Computed values

With DFT-PBE, we obtain for C3Si5 [Amm2] a DOS near EF (about ±0.2 eV) of 0.243 states/eV per atom.
Calculations on PtPd2CoSi4 [Pm, #6] with DFT (LDA) yield a DOS near EF (about ±0.2 eV) of 0.236 states/eV per atom.
With LDA+SOC, we obtain for Ti2S3Te [P3m1] a DOS near EF (about ±0.2 eV) of 0.670 states/eV per atom.
With DFT-PBE, we obtain for ZrTi2N3 [P-3m1, #164] a DOS near EF (about ±0.2 eV) of 0.374 states/eV per atom.
With revTPSS, we obtain for HfZrCN [R3m] a DOS near EF (about ±0.2 eV) of 0.242 states/eV per atom and a ⟨vF⟩ of 8.503 10⁵ m/s.
With WC, we obtain for NaLiHg2Te2 [P-3m1] a DOS near EF (about ±0.2 eV) of 0.425 states/eV per atom.
With PBE+D3(BJ), we obtain for ReSTe [R3m] (at 6 GPa) a DOS near EF (about ±0.2 eV) of 0.664 states/eV per atom and a ⟨vF⟩ of 3.697 10⁵ m/s.
Calculations on Pb2CuCdO4 [P4/mmm, #123] with DFT (LDA) yield a DOS near EF (about ±0.2 eV) of 0.111 states/eV per atom.